Crystal & Case & Functional & Surface energy [J/m²] \\
\hline
(001)-oriented B1 caesium chloride surface & 3.4 Å slab & GGA-PBEsol & 0.11 \\